Calculated properties

* monoclinic-phase (001) HfO$_{2}$ on top of a-SiO$_{2}$, Hf atom (bonded to 6 O at 1.92 to 2.20 Å; 5.3 Å from the defect's centre; 1.2 Å into the monoclinic HfO2 from the interface) at interstitial H (charge +1; 1.5 Å into the amorphous SiO2 from the interface) in a stack: HSE (remark: one small model of the interface) ground-state IAO charge of Hf 1.56 e
* a-HfO$_{2}$ on a-In$_{2}$O$_{3}$, Hf atom (bonded to 6 O at 2.04 to 2.33 Å; 1.9 Å from the defect's centre; 0.4 Å into the amorphous HfO2 from the interface) at an O vacancy with added 2 H (charge +4; 0.3 Å into the amorphous In2O3 from the interface) in a stack: HSE (remark: one small model of the interface; includes a wider rearrangement of the stack; atoms move off their sites; the passivant doesn't stay bonded at the defect) ground-state IAO charge of Hf 1.62 e
* a-HfO$_{2}$-coated WSe$_{2}$ monolayer, Hf atom (bonded to 8 O at 1.93 to 2.74 Å; 1.9 Å from the defect's centre; 2.9 Å into the amorphous HfO2 from the interface) at an O dangling bond (backed by two Hf) (charge -1; 1.5 Å into the amorphous HfO2 from the interface) in a stack: HSE06 on HSE06+D3(BJ) geometries (remark: one small model of the interface) ground-state IAO charge of Hf 1.57 e
* a-HfO$_{2}$ on a-InGaZnO$_{4}$, Hf atom (bonded to 7 O at 2.08 to 2.30 Å; 0.1 Å into the amorphous HfO2 from the interface) in a stack: HSE (remark: one small model of the interface) ground-state IAO charge of Hf 1.57 e
* a-HfO$_{2}$ on a-Al$_{2}$O$_{3}$, Hf atom (bonded to 5 O at 1.99 to 2.12 Å; 2.4 Å from the defect's centre; 0.4 Å into the amorphous HfO2 from the interface) at an O vacancy (charge 0; 1.9 Å into the amorphous Al2O3 from the interface) in a stack: HSE (remark: one small model of the interface) ground-state IAO charge of Hf 1.49 e
* o-Hf$_{0.5}$Zr$_{0.5}$O$_{2}$(100)/a-SiO$_{2}$ heterostructure, Hf atom (bonded to 8 O at 2.07 to 2.51 Å; 1.1 Å into the orthorhombic Hf0.5Zr0.5O2 from the interface) in a stack: HSE (remark: one small model of the interface; the alloy is an ordered stand-in) ground-state IAO charge of Hf 1.64 e
* HfO2 on GaN(0001), Hf atom (bonded to 8 O at 2.09 to 2.74 Å; 3.0 Å into the amorphous HfO2 from the interface at the N face (000-1) of GaN) in a stack: HSE (remark: one small model of the interface) ground-state IAO charge of Hf 1.64 e
* a-HfO$_{2}$ on a-InGa$_{3}$Zn$_{2}$O$_{8}$, Hf atom (bonded to 8 O at 2.04 to 2.57 Å; 3.4 Å into the amorphous HfO2 from the interface) in a stack: HSE (remark: one small model of the interface) ground-state IAO charge of Hf 1.53 e
* HfO2 on Si(001), Hf atom (bonded to 5 O at 1.99 to 2.25 Å; 2.0 Å from the defect's centre; 2.7 Å into the amorphous HfO2 from the interface) at an O vacancy (charge 0; 4.2 Å into the amorphous HfO2 from the interface) in a stack: HSE (remark: one small model of the interface) ground-state IAO charge of Hf 1.32 e